Calculated properties

Task: estimate the r²SCAN result for a neutral vacancy on the P sublattice (site 4 of 4) in In6AlP7 (space group Cm, monoclinic) (28-atom cell, from the pure elements).
Answer: energy of formation 3.5 eV

Q: What does r2SCAN+SOC give for Nb incorporated on the Hf sublattice in K2HfPoO6 (space group Fm-3m, cubic) (1 in 4)?
A: The calculated largest spacing between adjacent energy levels near the Fermi level is 0.794 eV and the calculated energy gap between occupied and unoccupied states is 0.000 eV.

Q: What does HSE06 give for a neutral vacancy on the Si sublattice (6-fold site) in Co6ZrSi4 (space group P-6m2, hexagonal) (33-atom cell)?
A: The near-Fermi-level density of states (DOS, window half-width ≈ 0.4 eV) is 0.302 states/eV per atom, the spin polarization around the Fermi energy is 9.52 %, the net magnetic moment of the simulation cell (spin only) is 16.93 μB and the largest single-site spin moment (m_max) is 1.893 μB.

Task: estimate the PBEsol result for the (100) facet of CaGa4 (space group I4/mmm, tetragonal) (10.8 Å film).
Answer: E_vac − EF 4.0 eV

Task: estimate the LDA result for the (10-10) surface of MoIr3 (space group P63/mmc) (9.5 Å film).
Answer: calculated band gap Eg 0.0 eV

Task: estimate the r²SCAN result for the (11-20) facet of ordered MgSe0.25Te0.75 (space group R3m, rhombohedral) (4.5 Å film).
Answer: electron affinity χ 2.8 eV

Task: estimate the r2SCAN+rVV10 result for a neutral Li interstitial in CrPSe4 (space group P-1, triclinic) (36-atom cell).
Answer: maximum change in position of a host atom 0.390 Å

Task: estimate the MACE-MPA-0 (machine-learned potential) result for the (110) facet of K3ReH6 (space group Fm-3m, cubic) (6.0 Å film).
Answer: surface energy γ 0.3 J m-2

Task: estimate the LDA result for W incorporated on the Ge sublattice in germanium diselenide (GeSe2) (space group I-42d, tetragonal) (1 in 10) (remark: doubtful).
Answer: calculated largest spacing between adjacent energy levels near the Fermi level 0.713 eV
As measured, undoped GeSe2 (amorphous, glass) has an optical gap of 2.24 eV (approximate).

Q: What does HSE06 give for the (010) facet of double perovskite Sr2ScNbO6 (space group P2_1/c, monoclinic) (11.4 Å film)?
A: The valence band maximum below the vacuum level is 6.7 eV.

Task: estimate the r²SCAN result for a neutral vacancy on the S sublattice (next to 1 Re and 2 Ta) in a sheet of TaMoReS6 (27-atom cell).
Answer: valence band maximum below the vacuum level 5.7 eV

Q: What does TM give for the (11-20) facet of Nb4V2Mo3 (space group P-3m1, trigonal) (9.0 Å film)?
A: The calculated band gap Eg is 0.0 eV.

Task: estimate the HSE06 result for the (110) facet of MnFe2Ni3 (space group Amm2, orthorhombic) (3.7 Å film).
Answer: near-Fermi-level density of states (DOS, window half-width ≈ 0.2 eV) 0.179 states/eV per atom, spin polarization around the Fermi energy 5.15 % and largest single-site spin moment (m_max) 4.198 μB

Q: What does r2SCAN+D3(BJ)-ATM give for ScHf2Rh4Zn (space group R-3m, rhombohedral)?
A: The near-Fermi-level density of states (DOS, window half-width ≈ 0.4 eV) is 0.517 states/eV per atom.

Task: estimate the r²SCAN result for the (100) facet of Ruddlesden-Popper barium orthostannate (8.3 Å film).
Answer: valence band maximum below the vacuum level 4.2 eV

Task: estimate the PBEsol result for a (001)-cut slab of Sc3GeS2 (about 11 Å thick ({110} on the underlying cubic axes)).
Answer: a-axis lattice constant 3.707 Å, unit cell dimension b 5.256 Å, mean distance to the closest neighbouring atom 2.581 Å and height difference Δz between the highest and lowest atoms 9.401 Å

Task: estimate the HSE06 result for a (110)-cut slab of NbRh2Al3 (about 8 Å thick (on the ordered crystal's own axes), with Ti for the outermost Al).
Answer: E_vac − EF 4.7 eV

Q: What does HSE06 give for Rb2MgFeH6 (space group P-3m1, trigonal)?
A: The heat of formation is -0.3 eV per atom.

Q: What does MS-B86bl give for ordered Mg0.25Hg0.25Zn0.25Cd0.25S (space group Cm, monoclinic)?
A: The heat of formation is -0.7 eV per atom.

Q: What does PET-OMat-S (machine-learned potential) give for InGa3ScAlN6 (space group R3, rhombohedral)?
A: The volume is 13 Å³ per atom.

Q: What does PBEsol+D3(BJ) give for a neutral H vacancy in LiOH (space group P4/nmm) (24-atom cell)?
A: The net magnetic moment of the simulation cell (spin only) is 1 μB and the largest single-site spin moment (m_max) is 0.806 μB.

Q: What does PBEsol give for a neutral Mn-on-Fe antisite defect in Mn2FeGa (space group P4/mmm, tetragonal) (32-atom cell)?
A: The mean radial displacement of the defect's first coordination shell (positive outward) is -0.002 Å and the maximum change in position of a host atom is 0.004 Å.

Q: What does LDA give for a neutral Nb-on-Al antisite defect (next to 6 Al and 8 Ru) in Nb2Ru7Al5 (space group P2/m, monoclinic) (28-atom cell, from the pure elements) (remark: doubtful: it includes the strain energy of another functional's geometry)?
A: The energy of formation is 0.2 eV.

Task: estimate the PBEsol result for the (110) facet of RuRh2NiAl4 (space group P4mm, tetragonal) (4.2 Å film).
Answer: near-Fermi-level density of states (DOS, window half-width ≈ 0.2 eV) 0.712 states/eV per atom